At the r2SCAN+rVV10 level, V_Ni^0 in NiK3O2 in P41212, #92 (periodic cell with 24 atoms) shows a total magnetization of the cell of 4 Bohr magnetons and a largest single-site spin moment (m_max) of 1.040 Bohr magnetons.

According to r2SCAN+rVV10, V_I^0 in TiI2O7 in Cmc21, #36 (periodic cell with 40 atoms) has a total magnetization of the cell of 1 Bohr magnetons and a largest single-site spin moment (m_max) of 0.332 Bohr magnetons.

According to DFT-PBEsol, V_In^0 (site 1 of 2) in In3Sc2YN6 in P4/mmm, #123 (periodic cell with 48 atoms) (remark: doubtful: the moment doesn't fit the electron count, so bands are partly filled on this k-mesh) has a total magnetization of the cell of 0.633 Bohr magnetons and a largest single-site spin moment (m_max) of 0.084 Bohr magnetons.

According to r2SCAN+D3(BJ), V_H^0 in portlandite (CaH2O2) (periodic cell with 45 atoms) has a total magnetization of the cell of 1 Bohr magnetons and a largest single-site spin moment (m_max) of 0.887 Bohr magnetons.

According to DFT-r2SCAN, vanadium substituting for Ag in chalcopyrite AlAgSe2 (10% V substitution) has a total magnetization of the cell of 3.929 Bohr magnetons and a largest single-site spin moment (m_max) of 2.998 Bohr magnetons.

According to DFT-r2SCAN, Pt_Li (site 1 of 3) in TaLi7O6 in R3, #146 (1 of 28 replaced) has a total magnetization of the cell of 1 Bohr magnetons and a largest single-site spin moment (m_max) of 0.560 Bohr magnetons.

At the r2SCAN+rVV10 level, a neutral vanadium-on-Pt antisite defect (site 1 of 4) in Pt9Fe2V in P4/mmm, #123 (periodic cell with 48 atoms) (remark: doubtful) shows a total magnetization of the cell of 45.67 Bohr magnetons.

At the DFT-r2SCAN level, Ta_Hf in HfAg2RbCsSe4 in P2, #3 (1 of 4 replaced) shows a total magnetization of the cell of 1 Bohr magnetons and a largest single-site spin moment (m_max) of 0.526 Bohr magnetons.